First-principles data

## C4H20B4Cl2N2O6 [P-1], +1.6% uniaxial deformation along [010]
GW (G0W0 from r2SCAN) results
computed VBM–CBM gap: 7.17 eV

## LiSb3O8 [P21/c]
HSE06 results
computed VBM–CBM gap: 3.11 eV

## BaSrNH [Cm], +2% (010) biaxial strain
mBJ results
computed VBM–CBM gap: 2.75 eV

## C2H3P [Cmc2_1]
HSE06+D3 results
computed VBM–CBM gap: 4.68 eV

## Hf2SnGeO8 [Pmmm]
r2SCAN0 results
computed VBM–CBM gap: 4.85 eV

## V3W6Mo2 [C2/m]
r2SCAN results
computed VBM–CBM gap: 0.00 eV

## Hf2WAl2Ga [C2/m]
r2SCAN results
computed VBM–CBM gap: 0.00 eV

## Pb4SnSe2Te3 [Imm2]
HSE06 results
computed VBM–CBM gap: 0.70 eV